diamond-cubic Ge, S at a substitutional site next to Bi at a substitutional site, lowest-energy configuration for each charge state by r²SCAN -> relaxation volume for q = +1, EF at the VBM 16.3 Å3, ΔV_rel (q = +1, EF = EC) 23.8 Å3, linear strain dependence of the formation energy under in-plane biaxial tension on (001), defect charge +1, Fermi level pinned at the valence band edge -95 meV/%, strain derivative of the defect formation energy for uniaxial stress along [110] (tensile strain positive), charge state +1, EF at the VBM, minimum over defect orientations -82 meV/%, max ∂E_form/∂ε for [110] uniaxial stress, tension positive, maximum taken over orientations, charge state q = +1, εF = VBM -11 meV/%
BN (F-43m), S-for-N substitution next to a C-for-N substitution, lowest-energy configuration for each charge state by DD-r2SCAN (remark: not checked against measurements) -> relaxation volume for q = +1, EF at the VBM 11.0 Å3, ΔV_rel (q = +1, EF = EC) 11.6 Å3, minimum dE_f/dε over defect orientations for biaxial tensile strain in the (001) plane, q = +1, EF at the VBM -472 meV/%, biaxial strain coefficient of the defect formation energy ((001) plane, tensile positive), highest value over all orientations, charge state +1, Fermi energy at the valence-band edge -384 meV/%, strain derivative of the defect formation energy for uniaxial stress along [110] (tensile strain positive), charge state +1, EF at the VBM, minimum over defect orientations -239 meV/%, max ∂E_form/∂ε for [110] uniaxial stress, tension positive, maximum taken over orientations, charge state q = +1, εF = VBM -148 meV/%
quartz (SiO2) (P3221), F-for-O substitution next to an Al-for-Si substitution, lowest-energy configuration for each charge state by DD-r2SCAN (remark: not checked against measurements) -> Ω_rel at q = 0 8.6 Å3, rate of change of formation energy with (001) in-plane biaxial tensile strain at charge 0 -37 meV/%, lowest slope of formation energy vs. tensile strain among defect orientations, uniaxial stress along [100], charge 0 -29 meV/%, strain derivative of the defect formation energy for uniaxial stress along [100] (tensile strain positive), charge state 0, maximum over defect orientations 0 meV/%
sapphire (Al2O3), interstitial Pd atom, lowest-energy state along the hop path by HSE (remark: not checked against measurements) -> relaxation volume for q = +2, EF at the VBM 17.7 Å3, ΔV_rel (q = +2, EF = EC) 34.1 Å3
C (Fd-3m), O at a substitutional site next to Mg at a substitutional site, lowest-energy configuration for each charge state by HSE -> relaxation volume for q = -2, EF at the VBM 12.3 Å3, ΔV_rel (q = -2, EF = EC) 10.6 Å3, minimum dE_f/dε over defect orientations for biaxial tensile strain in the (001) plane, q = -2, EF at the VBM -769 meV/%, biaxial strain coefficient of the defect formation energy ((001) plane, tensile positive), highest value over all orientations, charge state -2, Fermi energy at the valence-band edge -376 meV/%, strain derivative of the defect formation energy for uniaxial stress along [110] (tensile strain positive), charge state -2, EF at the VBM, minimum over defect orientations -465 meV/%, max ∂E_form/∂ε for [110] uniaxial stress, tension positive, maximum taken over orientations, charge state q = -2, εF = VBM -148 meV/%
Ni2Al3 (P-3m1), interstitial P, most stable site, P takes a site of Al and pushes that atom out, P next to 6 Ni and 4 Al, host Al displaced off the lattice sites by r²SCAN (remark: rough, from a coarse k-mesh) -> trace of the relaxation volume tensor 4.2 Å3
zinc-blende InP (F-43m), Sn-for-In substitution next to an O-for-P substitution, lowest-energy configuration for each charge state by r²SCAN (remark: the pair may not be bound) -> relaxation volume for q = +2, EF at the VBM -7.5 Å3, ΔV_rel (q = +2, EF = EC) 19.9 Å3, minimum dE_f/dε over defect orientations for biaxial tensile strain in the (001) plane, q = +2, EF at the VBM 16 meV/%, biaxial strain coefficient of the defect formation energy ((001) plane, tensile positive), highest value over all orientations, charge state +2, Fermi energy at the valence-band edge 35 meV/%, strain derivative of the defect formation energy for uniaxial stress along [110] (tensile strain positive), charge state +2, EF at the VBM, minimum over defect orientations -17 meV/%, max ∂E_form/∂ε for [110] uniaxial stress, tension positive, maximum taken over orientations, charge state q = +2, εF = VBM 40 meV/%
m-HfO2, Si-for-Hf substitution next to a Nb-for-Hf substitution, lowest-energy configuration for each charge state by r²SCAN (remark: not checked against measurements) -> relaxation volume for q = +1, EF at the VBM -4.5 Å3, ΔV_rel (q = +1, EF = EC) -3.6 Å3, linear strain dependence of the formation energy under in-plane biaxial tension on (001), defect charge +1, Fermi level pinned at the valence band edge 156 meV/%, linear coefficient of E_f(ε) for uniaxial stress in the [100] direction, ε > 0 in tension, charge state +1, εF at the VBM 27 meV/%
TiSi2 (Fddd), added P atom, having taken the site of one Si, which it pushed off, with a the shortest axis and c the longest by r²SCAN (remark: a host atom left its site as it relaxed; probably only metastable against splitting into two defects) -> relaxation volume V_rel calculated with a supercell of 192 lattice sites 16.6 Å3, shortest defect–Si distance 2.20 Å, Q_Bader(P), defect atom -1.45 e
periclase (MgO), Ti-for-Mg substitution next to a N-for-O substitution, lowest-energy configuration for each charge state by r²SCAN (remark: not checked against measurements) -> relaxation volume for q = -1, EF at the VBM 8.0 Å3, ΔV_rel (q = -1, EF = EC) -1.8 Å3
beta-Si3N4, Si-site vacancy next to a C-for-Si substitution, lowest-energy configuration for each charge state by DD-r2SCAN (remark: the spin is unsure; not checked against measurements) -> Ω_rel at q = 0 -1.6 Å3
β-Ga2O3 (C2/m), Al on Ga's site next to Mg on Ga's site, in its lowest form at each charge by HSE (remark: not checked against measurements) -> relaxation volume for q = +1, EF at the VBM 1.8 Å3, ΔV_rel (q = +1, EF = EC) 9.2 Å3
cubic BAs (F-43m), Ni on B's site, in its lowest form at each charge by HSE (remark: not checked against measurements) -> Ω_rel at q = 0 10.6 Å3, rate of change of formation energy with (001) in-plane biaxial tensile strain at charge 0 -147 meV/%, formation energy change per unit tensile strain under [110] uniaxial stress, defect charge 0 -72 meV/%
rock-salt ZrN (Fm-3m), Ni on Zr's site next to a vacancy of Zr, in the lowest form on its migration path by r²SCAN (remark: a rival form or path lies close; not checked against measurements) -> trace of the relaxation volume tensor -3.8 Å3
zinc-blende ZnSe (F-43m), Zn-site vacancy next to a Cl-for-Se substitution, lowest-energy configuration for each charge state by HSE (remark: not checked against measurements) -> relaxation volume for q = -1, EF at the VBM -10.1 Å3, ΔV_rel (q = -1, EF = EC) -21.6 Å3, linear strain dependence of the formation energy under in-plane biaxial tension on (001), defect charge -1, Fermi level pinned at the valence band edge 33 meV/%, strain derivative of the defect formation energy for uniaxial stress along [110] (tensile strain positive), charge state -1, EF at the VBM, minimum over defect orientations 13 meV/%, max ∂E_form/∂ε for [110] uniaxial stress, tension positive, maximum taken over orientations, charge state q = -1, εF = VBM 20 meV/%
HfSiO4 (I41/amd), Al on Si's site next to P on Si's site, in its lowest form at each charge by HSEsol (remark: not checked against measurements) -> relaxation volume for q = +1, EF at the VBM 3.2 Å3, ΔV_rel (q = +1, EF = EC) 6.8 Å3
rhombohedral perovskite LaAlO3, interstitial Br atom, lowest-energy state along the hop path by GGA-PBEsol (remark: rough, as the host's stress is far from linear; a rival form or path lies close; not checked against measurements) -> relaxation volume for q = -1, EF at the VBM 32.6 Å3, ΔV_rel (q = -1, EF = EC) 33.8 Å3
Ru2Al3 (I4/mmm), Br diffusing interstitially, at the highest-energy saddle point for 3D diffusion, Br coordinated by 4 Al and 2 Ru by r²SCAN (remark: rough, from a coarse k-mesh) -> trace of the relaxation volume tensor 32.2 Å3
4H-SiC, Ti-for-Si substitution next to a Cl-for-C substitution, lowest-energy configuration for each charge state by HSE (remark: not checked against measurements) -> relaxation volume for q = +2, EF at the VBM 15.1 Å3, ΔV_rel (q = +2, EF = EC) 15.9 Å3, linear strain dependence of the formation energy under in-plane biaxial tension on (001), defect charge +2, Fermi level pinned at the valence band edge -599 meV/%, strain derivative of the defect formation energy for uniaxial stress along [100] (tensile strain positive), charge state +2, EF at the VBM, minimum over defect orientations -243 meV/%, max ∂E_form/∂ε for [100] uniaxial stress, tension positive, maximum taken over orientations, charge state q = +2, εF = VBM -225 meV/%
CuAu-I ordered In0.5Ga0.5As (P-4m2), As-site vacancy next to a Be-for-Ga substitution, chemically ordered alloy, most stable configuration at every charge state by DD-r2SCAN (remark: not checked against measurements) -> Ω_rel at q = 0 -21.6 Å3, rate of change of formation energy with (001) in-plane biaxial tensile strain at charge 0 125 meV/%, min ∂E_form/∂ε for uniaxial stress along tetragonal [100], tension positive, minimum taken over orientations, charge state q = 0 -18 meV/%, formation energy change per unit tensile strain under uniaxial stress along [100] (tetragonal axes), highest value over orientations, q = 0 140 meV/%
zinc-blende GaP (F-43m), Sn on Ga's site next to a vacancy of Ga, in the lowest form on its migration path by r²SCAN (remark: a rival form or path lies close; not checked against measurements) -> relaxation volume for q = -2, EF at the VBM -3.5 Å3, ΔV_rel (q = -2, EF = EC) 2.6 Å3
Ru (P63/mmc), monovacancy next to an interstitial N atom by r²SCAN -> relaxation volume V_rel calculated with a supercell of 216 lattice sites 2.2 Å3, shortest defect–Ru distance 1.97 Å, d(N–vac) 1.76 Å, Q_Bader(N), defect atom -1.04 e
wurtzite ZnO, interstitial S atom, lowest-energy state along the hop path by HSE (remark: a rival form or path lies close; not checked against measurements) -> relaxation volume for q = +2, EF at the VBM 29.2 Å3, ΔV_rel (q = +2, EF = EC) 34.3 Å3
B3 AlAs, interstitial H atom next to a Be-for-Al substitution, lowest-energy configuration for each charge state by r²SCAN (remark: not checked against measurements) -> Ω_rel at q = 0 -0.7 Å3, rate of change of formation energy with (001) in-plane biaxial tensile strain at charge 0 4 meV/%, lowest slope of formation energy vs. tensile strain among defect orientations, uniaxial stress along [110], charge 0 -11 meV/%, strain derivative of the defect formation energy for uniaxial stress along [110] (tensile strain positive), charge state 0, maximum over defect orientations 15 meV/%
c-In2O3, In-site vacancy next to a Mg-for-In substitution, lowest-energy configuration for each charge state by r²SCAN (remark: the pair may not be bound; not checked against measurements) -> relaxation volume for q = -3, EF at the VBM 3.6 Å3, ΔV_rel (q = -3, EF = EC) -12.6 Å3
rutile SnO2 (P42/mnm), In-for-Sn substitution next to a F-for-O substitution, lowest-energy configuration for each charge state by DD-r2SCAN (remark: not checked against measurements) -> Ω_rel at q = 0 4.4 Å3, rate of change of formation energy with (001) in-plane biaxial tensile strain at charge 0 -66 meV/%, formation energy change per unit tensile strain under [100] uniaxial stress, defect charge 0 -13 meV/%
wurtzite GaN (P63mc), Mn-for-Ga substitution next to a Mg-for-Ga substitution, lowest-energy configuration for each charge state by DD-r2SCAN (remark: not checked against measurements) -> relaxation volume for q = +1, EF at the VBM 1.6 Å3, ΔV_rel (q = +1, EF = EC) 7.6 Å3, linear strain dependence of the formation energy under in-plane biaxial tension on (001), defect charge +1, Fermi level pinned at the valence band edge -76 meV/%, linear coefficient of E_f(ε) for uniaxial stress in the [100] direction, ε > 0 in tension, charge state +1, εF at the VBM -25 meV/%
zinc-blende ZnS (F-43m), Zn-site vacancy next to a Ga-for-Zn substitution, lowest-energy state along the hop path by HSE (remark: not checked against measurements) -> relaxation volume for q = -1, EF at the VBM -7.7 Å3, ΔV_rel (q = -1, EF = EC) -17.8 Å3
diamond cubic Si, N at a substitutional site next to Au at a substitutional site, lowest-energy configuration for each charge state by DD-r2SCAN -> relaxation volume for q = -1, EF at the VBM -17.8 Å3, ΔV_rel (q = -1, EF = EC) -15.1 Å3, minimum dE_f/dε over defect orientations for biaxial tensile strain in the (001) plane, q = -1, EF at the VBM 88 meV/%, biaxial strain coefficient of the defect formation energy ((001) plane, tensile positive), highest value over all orientations, charge state -1, Fermi energy at the valence-band edge 165 meV/%, strain derivative of the defect formation energy for uniaxial stress along [110] (tensile strain positive), charge state -1, EF at the VBM, minimum over defect orientations 29 meV/%, max ∂E_form/∂ε for [110] uniaxial stress, tension positive, maximum taken over orientations, charge state q = -1, εF = VBM 125 meV/%
TiC (Fm-3m), N migration by the interstitial mechanism, at rest N takes a site of C and pushes that atom out, at the highest saddle for diffusion in three dimensions, N next to 1 C by r²SCAN (remark: rough, from a coarse k-mesh) -> trace of the relaxation volume tensor 7.8 Å3
zinc-blende GaAs (F-43m), N on As's site next to Sn on Ga's site, in its lowest form at each charge by HSE (remark: the pair may not be bound) -> relaxation volume for q = +1, EF at the VBM -18.1 Å3, ΔV_rel (q = +1, EF = EC) 0.8 Å3, linear strain dependence of the formation energy under in-plane biaxial tension on (001), defect charge +1, Fermi level pinned at the valence band edge 93 meV/%, strain derivative of the defect formation energy for uniaxial stress along [110] (tensile strain positive), charge state +1, EF at the VBM, minimum over defect orientations 43 meV/%, max ∂E_form/∂ε for [110] uniaxial stress, tension positive, maximum taken over orientations, charge state q = +1, εF = VBM 48 meV/%
2H-AlN, Y-for-Al substitution next to a Sc-for-Al substitution, lowest-energy configuration for each charge state by r²SCAN (remark: not checked against measurements) -> Ω_rel at q = 0 19.4 Å3, rate of change of formation energy with (001) in-plane biaxial tensile strain at charge 0 -498 meV/%, lowest slope of formation energy vs. tensile strain among defect orientations, uniaxial stress along [100], charge 0 -181 meV/%, strain derivative of the defect formation energy for uniaxial stress along [100] (tensile strain positive), charge state 0, maximum over defect orientations -176 meV/%